According to HSE06 ΔSCF, a Ga atom (bonded to 4 N at 1.94 to 1.97 Å; 3.6 Å from the defect's centre; 4.0 Å into the GaN from the interface at the N face (000-1) of GaN) at interstitial H (charge +1; 5.2 Å into the GaN from the interface at the N face (000-1) of GaN) in a stack of Si3N4 on polar GaN surfaces (remark: atoms' shifts narrowly missed their lab check; one small model of the interface) has a XPS binding-energy shift of Ga 2p from the same atom's defect-free value of 0.40 eV. According to B2GP-PLYP-D3(BJ)//ωB97X-D3(BJ), gaseous V(tBu)Cl3 (name: (tert-butyl)trichlorovanadium) (remark: not checked against measurements; spin-contaminated) has an EA (vertical) of 2.75 eV, an adiabatic electron affinity EA_ad (anion undergoes rearrangement) of 3.42 eV and a vertical detachment energy of the rearranged anion of 3.99 eV. According to DD-PBE0 on r2SCAN geometries, a-SiO2 with one OH per six Si and one extra Ga atom (charge state +2, E_F at midgap, averaged over the lowest-energy site of each cell) (remark: not checked against measurements; the glass is a bond-switching model) has a solution energy relative to a free Ga atom of -0.50 eV. At the r2SCAN+rVV10//rev-vdW-DF2 level, the reaction Ru(MeCp)2* → Ru(MeCp)* + (MeCp)* on Ru(0001) precovered with 7.5 NH per nm² (1.59 nm² surface supercell) (remark: the same calculation in rev-vdW-DF2 missed its lab check on clean surfaces' barriers; the layer has a lower arrangement that the search missed; DFT didn't follow the whole path) shows an E_TS − E_IS, with the adsorbed reactant as initial state of 1.90 eV and an energy of the activated complex relative to the reactant in the gas phase of 0.71 eV. According to HSE, a Cd substitutional on Si in β-Si3N4 in P63/m (remark: the host's gap may be too narrow) has a (0/-) CTL above the VBM of 0.70 eV and a (0/-) CTL below the CBM of 5.07 eV. According to rev-vdW-DF2, the reaction RuCp2* → Ru(cyclo[CCHCHCHCH])(Cp)* + H* on Al-terminated RuAl(100) precovered with 16.1 H per nm² (1.61 nm² surface supercell) (remark: this method missed its lab check on clean surfaces' barriers; the barrier may be too high, as the path starts above the reactants' lowest state; the barrier may be too low, as DFT didn't follow the whole path) has an E_TS − E_IS, with the adsorbed reactant as initial state of 0.85 eV. According to GGA-PBEsol, diffusion of the interstitial H along the (11-21) twin boundary in WC-type TaN (remark: not checked against measurements) has an energy of the defect at the boundary minus that of the same defect in bulk TaN of -0.14 eV. At the HSE level, a defect pair of a Si substitutional on Hf and a N substitutional on O in polar orthorhombic HfO2 in Pca21 (charge 0, spin 1/2, on the O site with 3 Hf at a mean 2.10 Å, about C1 symmetry, nucleus: N with 1 Si at 1.83 Å and 2 Hf at 2.24 to 2.29 Å, part of the defect and with the most spin) (remark: this charge is never the stable one; the electron may be partly the host's own) shows a ¹⁴N principal hyperfine coupling constant (smallest in magnitude) of -12.3 MHz, a principal component of A(¹⁴N) with the second-largest magnitude of -12.9 MHz, a largest-magnitude principal value of the ¹⁴N hyperfine tensor of 104 MHz and a part of the ¹⁴N hyperfine constant a_iso due to core-electron spin polarization of -39.5 MHz.